Calculated properties

[LAK on r²SCAN geometries] underdense amorphous InGaZnO₄ of density 5.24 g/cm³, O atom (bonded to 1 In, 1 Ga and 1 Zn; 3.89 Å from the defect) at interstitial H (charge +1; as a hydroxyl; nearest metals Zn at 2.5 Å, Zn at 2.6 Å, Zn at 2.6 Å, In at 2.7 Å and In at 3.2 Å) (remark: such values missed their lab check; a learned potential made the glass; includes a lasting rearrangement of the glass): quadrupole coupling C_Q of ¹⁷O = 5.18 MHz